Formula  System  Method  Minimum Sb–Cd interatomic distance in charge state 0 [Å]  off-center displacement of Sb (charge state 0) [Å]
cubic cadmium telluride  Sb_Te  r2SCAN+rVV10  2.73  0.03